Simulation summary

r2SCAN+rVV10 predicts that Au<sub>4</sub>SiSe<sub>4</sub> in Pban has a net magnetic moment μ of 0.00 μ_B/atom. r2SCAN+rVV10 gives SnHgCuAgTe<sub>4</sub> in I-4 a net magnetic moment μ of 0.00 μ_B/atom. r2SCAN+rVV10 gives Al<sub>3</sub>MgNOF<sub>12</sub> in P1 a net magnetic moment μ of 0.00 μ_B/atom. r²SCAN gives SiSeS in I2<sub>1</sub>2<sub>1</sub>2<sub>1</sub> a net magnetic moment μ of 0.00 μ_B/atom.